First-principles data

| compound | case | functional | remark | result |
|---|---|---|---|---|
| free-standing (001) slab of tetragonal (P42/nmc) HfO$_2$ with 6 cation layers | 1 O removed from each face of the 25 Å² slab cell with 2 F added for each one, indexed using cell edges of 3.6, 3.6 and 5.2 Å | r2SCAN+rVV10 | not checked against measurements; the film left that phase as it relaxed, and what it became depends on the search | effective coordination number in cation layer 1 from the surface, averaged over both faces 6.1; effective coordination number in cation layer 2 from the surface, averaged over both faces 6.6; effective coordination number in cation layer 3 from the surface, averaged over both faces 6.8 |
| slab model of the orthorhombic Pca21 Hf$_{0.5}$Zr$_{0.5}$O$_2$ (100) surface (free-standing, 6 cation layers) | polarization along c, alternating Hf/Zr cation planes, 26 Å² surface cell with 2 O added per face in a peroxo configuration | r2SCAN+rVV10 | not checked against measurements | effective coordination number (ECoN) of cation layer 1 from the positive polar face 6.6; effective coordination number (ECoN) of cation layer 2 from the positive polar face 6.4; effective coordination number (ECoN) of cation layer 3 from the positive polar face 6.6; effective coordination number (ECoN) of cation layer 4 from the positive polar face 6.6; effective coordination number (ECoN) of cation layer 5 from the positive polar face 6.4; effective coordination number (ECoN) of cation layer 6 from the positive polar face 6.5 |
| a free-standing (110) film of 4 cation layers cut from rutile (P42/mnm) TiO2 | at -2% biaxial strain, bare | r2SCAN+rVV10 | not checked against measurements | effective coordination number in cation layer 1 from the surface, averaged over both faces 5.0; effective coordination number in cation layer 2 from the surface, averaged over both faces 5.4 |
| antipolar o-ZrO$_2$ (201) film (Pbca, freestanding, 8 cation layers thick) | pristine surface, indexed using lattice parameters 10.1, 5.3 and 5.1 Å | r2SCAN+rVV10 | not checked against measurements | effective coordination number in cation layer 1 from the surface, averaged over both faces 4.8; effective coordination number in cation layer 2 from the surface, averaged over both faces 6.5; effective coordination number in cation layer 3 from the surface, averaged over both faces 6.9; effective coordination number in cation layer 4 from the surface, averaged over both faces 6.8 |
| a free-standing (001) film of 7 cation layers cut from α-PbO2-type (Pbcn) SnO2 | indexed on a 4.7 × 5.7 × 5.2 Å cell, bare | r2SCAN+rVV10 | not checked against measurements | effective coordination number in cation layer 1 from the surface, averaged over both faces 4.8; effective coordination number in cation layer 2 from the surface, averaged over both faces 5.9; effective coordination number in cation layer 3 from the surface, averaged over both faces 6.0; effective coordination number in cation layer 4 from the surface, averaged over both faces 6.0 |
| free-standing (01$\bar{1}$2)-cut membrane of corundum-structured Al$_2$O$_3$ (R$\bar{3}$c) comprising 6 cationic layers | pristine surface, indexed using lattice parameters 4.8, 4.8 and 13.0 Å | r2SCAN+rVV10 | not checked against measurements | effective coordination number in cation layer 1 from the surface, averaged over both faces 4.8; effective coordination number in cation layer 2 from the surface, averaged over both faces 5.8; effective coordination number in cation layer 3 from the surface, averaged over both faces 5.8 |